Within r2SCAN ΔSCF on r2SCAN+rVV10 geometries, a C atom (in C7H20HfN3; bonded to 3 H and N; one of 3 alike) of the adsorbed product of the step O-Hf(NEtMe)3* + MeNH2 → O-Hf(NHMe)(NEtMe)2* + HNEtMe (earlier: Hf(NEtMe)4 binds at O-H and loses NEtMe as HNEtMe) on α-cristobalite SiO2(101) with 4.9 single silanols per nm² (coverage 0.61 per nm²) (remark: not checked against measurements; the product may have lower forms) is found to have a core-level C 1s binding-energy shift (relative to C bonded to 3 H and N in gaseous MeNH2) of -0.77 eV, an initial-state part of the C 1s shift (relative to C bonded to 3 H and N in gaseous MeNH2) of 0.49 eV and a final-state (screening) part of the C 1s shift (relative to C bonded to 3 H and N in gaseous MeNH2) of -1.26 eV.